First-principles data

(2×1)-reconstructed Si(100) surface with each dimer atom capped by a single Cl, etch step (*Si)2(*SiCl)Si• + CF4(g) → (*Si)2(*SiCl)SiF + CF3(g) (the dangling bond taking F from CF4), 1.18 nm² cell | HSE06-D3(BJ)//r2SCAN+rVV10 with a CCSD(T) cluster correction (remark: not checked against measurements) | adsorption energy of the pre-reaction complex (negative if exothermic) -0.12 eV | ΔE (separated reactants → separated products) -0.15 eV | E(adsorbed products) − E(separated reactants) -0.28 eV | energy required to desorb the volatile reaction product 0.13 eV
P-decorated (112̄4)[11̄00] symmetric tilt grain boundary in hcp Ru, interstitial, 1.55 solute atoms per nm² | PBEsol + Landauer transport (remark: the same calculation in r2SCAN missed its lab check on pure metals' clean boundaries; may not be converged) | solute-induced increase in specific grain boundary resistance -0.070 fΩ m² | resistance–area product (RA) 0.671 fΩ m² | mean electron reflectivity 54.1 % | specific Landauer conductance (per unit area) 0.8055 ×10¹⁵ S/m²